ordered W0.25Mo0.75SSe in P3m1 | r²SCAN+D3(BJ) | unit-cell parameter a: 3.234 Å | c-axis length: 25.35 Å
ordered MoS1.5Se0.5 in Pmm2 | r²SCAN+D3(BJ) | unit-cell parameter a: 3.201 Å | lattice constant b: 12.53 Å | c-axis length: 5.542 Å
PtNiGe2 in Pmc2_1 | PBE | unit-cell parameter a: 3.599 Å | lattice constant b: 6.060 Å | c-axis length: 5.609 Å | volumetric mass density: 10.83 g/cm³ | average nearest-neighbor distance ⟨d_NN⟩: 2.426 Å | shortest nearest-neighbor distance: 2.411 Å
ordered Hf0.5Ti0.5O2 in P-42_1m | PBEsol | unit-cell parameter a: 4.711 Å | c-axis length: 6.158 Å | volumetric mass density: 7.056 g/cm³ | average nearest-neighbor distance ⟨d_NN⟩: 1.968 Å | shortest nearest-neighbor distance: 1.937 Å; vs experiment: Hf0.5Ti0.5O2 (Pbcn): density 7.21 g/cm³
CrTiCN in P4/mmm | LDA (remark: not the ground state) | unit-cell parameter a: 2.944 Å | c-axis length: 4.055 Å | volumetric mass density: 5.946 g/cm³ | average nearest-neighbor distance ⟨d_NN⟩: 2.028 Å | shortest nearest-neighbor distance: 2.028 Å
cubic rhenium trioxide in Pm-3m, Ta(Re) defect, 25% Ta substitution | PBE | unit-cell parameter a: 3.827 Å | mean distance between the dopant and its 6 nearest neighbours: 1.964 Å
NbSn3S6Se2 in P-3m1, I(Se) defect, 1 out of 6 | PBE+D3(BJ) | unit-cell parameter a: 3.638 Å | c-axis length: 23.70 Å | mean distance between the dopant and its 3 nearest neighbours: 3.041 Å | change in average atomic volume: 2.014 %
ordered Ga0.75Al0.25P in P-4m2, Zn(Ga) defect (site 1 of 2), 16.7% Zn substitution | PBEsol | unit-cell parameter a: 3.841 Å | c-axis length: 10.89 Å | mean distance between the dopant and its 4 nearest neighbours: 2.335 Å | change in average atomic volume: -0.504 %
Ge4Si3C3 in Cm | PBEsol | unit-cell parameter a: 5.809 Å | lattice constant b: 3.353 Å | c-axis length: 15.21 Å
rhombohedral B4C in R-3m, N substituting for C (2-fold site), 1 in 12 | r²SCAN | unit-cell parameter a: 5.630 Å | c-axis length: 12.10 Å | mean distance between the dopant and its 2 nearest neighbours: 1.302 Å | change in average atomic volume: 0.126 %
ordered NaTa0.5Nb0.5O3 in P4/mmm | PBE | unit-cell parameter a: 3.977 Å | c-axis length: 7.954 Å | volumetric mass density: 5.488 g/cm³ | average nearest-neighbor distance ⟨d_NN⟩: 2.149 Å | average distance between Nb and its 6 nearest neighbours: 1.987 Å
ordered Ta0.5Nb0.5Co2 in F-43m, Mn(Co) defect, 1 out of 16 | PBE | unit-cell parameter a: 6.733 Å | mean distance between the dopant and its 6 nearest neighbours: 2.364 Å | change in average atomic volume: 0.505 %
Mo3ReS8 in Pmm2 | PBE+D3(BJ) | unit-cell parameter a: 3.134 Å | lattice constant b: 12.06 Å | c-axis length: 5.452 Å
NbMo2 in P-3m1, +2.4% biaxial strain in the (0001) plane ({111} of the parent cubic lattice) | PBEsol | unit-cell parameter a: 4.575 Å | c-axis length: 2.699 Å
InS in Pnnm, Pb substituting for In, 6.25% Pb | r²SCAN | unit-cell parameter a: 4.562 Å | lattice constant b: 10.86 Å | c-axis length: 3.981 Å | mean distance between the dopant and its 4 nearest neighbours: 2.790 Å | change in average atomic volume: -0.831 %
CuGaAl, (110)-oriented film, ca. 8 Å thick | PBEsol | unit-cell parameter a: 4.053 Å | lattice constant b: 5.732 Å | average nearest-neighbor distance ⟨d_NN⟩: 2.486 Å | thickness between the outermost atoms: 6.270 Å
Cs2LiInCl4 in P4mm, Se(Cl) defect (next to 1 Li), 1 out of 16 | PBEsol | unit-cell parameter a: 4.898 Å | c-axis length: 11.41 Å | mean separation between the doped site and its nearest neighbour (NN): 2.553 Å | change in average atomic volume: 0.416 %
ordered Ta0.5Nb0.5WSe4 in Pmm2 | PBE+D3(BJ) | unit-cell parameter a: 3.350 Å | lattice constant b: 12.68 Å | c-axis length: 5.809 Å
AuPdSn2 in P-3m1 | PBE | unit-cell parameter a: 4.230 Å | c-axis length: 5.676 Å | volumetric mass density: 10.21 g/cm³ | average nearest-neighbor distance ⟨d_NN⟩: 2.795 Å | shortest nearest-neighbor distance: 2.781 Å
ZrTaC2 in R-3m, W substituting for Ta, 12.5% W | PBEsol | unit-cell parameter a: 3.202 Å | c-axis length: 15.78 Å | mean distance between the dopant and its 6 nearest neighbours: 2.209 Å | change in average atomic volume: -0.534 %
TiSnTe4 in P3m1, Al substituting for Sn, 1 in 4 | PBE+D3(BJ) | unit-cell parameter a: 3.883 Å | c-axis length: 12.85 Å | mean distance between the dopant and its 6 nearest neighbours: 2.766 Å | change in average atomic volume: -1.733 %
delafossite LuAgO2 in R-3m, Na(Ag) defect, 1 out of 7 | PBEsol | unit-cell parameter a: 3.394 Å | c-axis length: 18.61 Å | mean distance between the dopant and its 2 nearest neighbours: 2.152 Å | change in average atomic volume: 0.397 %
ordered In0.5Ga0.5Se0.5Te0.5 in P-6m2 | PBE+D3(BJ) | unit-cell parameter a: 4.056 Å | c-axis length: 16.81 Å
Cd2Zn2SeTe3 in R3m, As substituting for Se, 1 in 4 | PBE | unit-cell parameter a: 4.427 Å | c-axis length: 43.95 Å | mean distance between the dopant and its 4 nearest neighbours: 2.603 Å | change in average atomic volume: -0.374 %